Calculated properties

Q: What does DFT (r2SCAN) give for CeFe2Ni2Si (Cmmm, No. 65)?
A: The largest atom-resolved magnetic moment is 2.69 Bohr magnetons, the μ$_{0M}$ is 0.00 T and the abs((N_↑ − N_↓)/(N_↑ + N_↓)) at E$_{F}$ is 0.0 %.